{"compound": "Ta₃Mo₂Fe (110)", "space_group": "P4/mmm, tetragonal", "system": "4.5 Å thick layer", "method": "r2SCAN", "remark": "doubtful", "specific surface energy [J/m^2]": 2.77}
{"compound": "Ca5As4P4", "space_group": "C2/m", "system": "(010) surface, 18.1 Å film", "method": "r2SCAN+D3(BJ)", "specific surface energy [J/m^2]": 0.81}
{"compound": "CoPtCu2", "space_group": "I-4m2", "system": "(100) surface, 5.5 Å film", "method": "EAM (force field)", "specific surface energy [J/m^2]": 2.21}
{"compound": "NbPdZn₂ (110)", "space_group": "P4/mmm, tetragonal", "system": "8.1 Å thick layer", "method": "LDA", "remark": "doubtful: it includes the strain energy of another functional's geometry", "specific surface energy [J/m^2]": 1.95}
{"compound": "CoAs₂O₆ (11-20)", "space_group": "P-31m, trigonal", "system": "7.2 Å thick layer", "method": "PBEsol", "remark": "not the ground state", "specific surface energy [J/m^2]": 1.18}
{"compound": "double perovskite Sr₂IrCuO₆ (100)", "system": "5.3 Å thick layer", "method": "PBEsol+SOC", "remark": "not the ground state; doubtful: it includes the strain energy of another functional's geometry", "specific surface energy [J/m^2]": 0.95}
{"compound": "Sc₃Hf₄Zr₄ (001)", "space_group": "Immm, orthorhombic", "system": "17.4 Å thick layer", "method": "PET-OMat-S (machine-learned potential)", "specific surface energy [J/m^2]": 1.71}
{"compound": "WRh2", "space_group": "I41/amd", "system": "(001) surface, 11.5 Å film", "method": "PET-MAD-S 1.6 (machine-learned potential)", "specific surface energy [J/m^2]": 3.58}